First-principles data

We ran HSE06+D3 on a 2D sheet of monoclinic SbSe2 (C2/m, no. 12) (N = 4 layers) and found that its computed band gap is 1.3 eV.